Within HSE06 on r²SCAN geometries, an O atom (bonded to 3 In and 1 Zn; 3.04 Å from the defect) at an O vacancy holding two H (charge 0; as two H on metals; the missing O was bonded to 2 In and 1 Zn; nearest metals In at 2.0 Å, In at 2.4 Å, Zn at 3.2 Å, Ga at 3.3 Å and Ga at 3.6 Å) in a-InGaZnO₄ (remark: such values missed their lab check; a learned potential made the glass) is found to have a ¹⁷O quadrupole coupling constant (C_Q) of -1.37 MHz.